crystal; case; theory; remark; ⟨d(S–Hf)⟩ for bonds to the surface [angstrom]; average Bader charge on each molecule's largest adsorbed fragment [e]; μ_cell(inhibited) − μ_cell(uninhibited), positive for the positive end outward [e Å]
clean a-HfO₂ surface; full inhibitor layer of butanethiol (bound by BuSH → C4H9S* + H*), inhibitor coverage 0.8 nm⁻² (molecules), 1.19 nm² cell; r2SCAN+rVV10; "one more molecule would fit; one patch of a glass that a learned potential made"; 2.49; -0.57; 0.12